With r2SCAN+rVV10, we obtain for ordered RuTe1.5Se0.5 (space group Pm, monoclinic) a nearest neighbours (Ru–Se) of 2.39 Å and a nearest neighbours (Ru–Te) of 2.54 Å.
With r2SCAN, we obtain for Ta2MoO6 (space group C2/m) a nearest neighbours (Ta–O) of 1.97 Å and a nearest neighbours (Mo–O) of 2.05 Å.